{"compound": "interstitial hydrogen in amorphous tin zinc oxide (Sn:Zn = 1:2)", "system": "sample #1, 154 atoms", "method": "HSE06 (relaxed in HSE06)", "remark": "a learned potential made the glass; the activation energy is too high, to judge by measurements on In-Ga-Zn oxides", "long-range migration barrier from the deepest site (charge +1) [eV]": 1.29}
{"compound": "H_i defect in amorphous In-W-Zn oxide, cation ratio In:W:Zn = 3:1:2", "system": "sample #1, 155 atoms", "method": "DFT-HSE06", "remark": "a learned potential made the glass; the activation energy is too high, to judge by measurements on In-Ga-Zn oxides", "long-range migration barrier from the deepest site (charge +1) [eV]": 1.09}